Formula; Space group; Functional; Average ε_∞; Zero-frequency electronic refractive index (directional average); Optical birefringence (extraordinary minus ordinary)
sodium tantalum selenide (Na₃TaSe₄); I4̄2m; DFT-PBEsol; 3.877; 1.969; -0.018